Computed values

formula  case  method  remark  ⁶⁷Zn quadrupolar coupling constant C_Q [MHz]
amorphous oxide of Ga and Zn in the atomic ratio 1:2  Zn atom (bonded to 4 O; 3.47 Å from the defect) at an O vacancy holding one H (charge +1; as H on metal; the missing O was bonded to 1 Ga and 3 Zn; nearest metals Ga at 1.8 Å, Zn at 2.0 Å, Zn at 2.3 Å, Zn at 3.1 Å and Ga at 3.4 Å)  HSE06 on r2SCAN geometries  such values missed their lab check; a learned potential made the glass; includes a lasting rearrangement of the glass  25.6
amorphous oxide of Ga and Zn in the atomic ratio 1:5  Zn atom (bonded to 4 O; 3.29 Å from the defect) at interstitial H (charge -1; as a hydroxyl; nearest metals Zn at 2.5 Å, Zn at 2.6 Å, Zn at 2.7 Å, Zn at 2.8 Å and Zn at 2.9 Å)  LAK on r2SCAN geometries  such values missed their lab check; a learned potential made the glass; metals trap two of the electrons, and in HSE06 such forms are almost never as stable as charge +1; includes a lasting rearrangement of the glass  -15.8